Calculated properties

At the PBEsol on HSE06 geometries level, the Lu(Hf)-Va(O) complex in baddeleyite-type HfO2 (charge 0, spin 1/2, on the O site with 3 Hf at a mean 2.08 Å, about C1 symmetry, nucleus: O with 3 Hf at 2.04 to 2.17 Å, 3.73 Å from the atom with the most spin) shows a Fermi contact hyperfine coupling a_iso of ¹⁷O of -8.24 MHz, an electron–nuclear dipolar coupling constant T for ¹⁷O (A∥ = A_iso + 2T) of -1.36 MHz, a ¹⁷O quadrupolar coupling constant CQ of 0.94 MHz and a net spin within the atom's Voronoi cell of 0.036 electrons.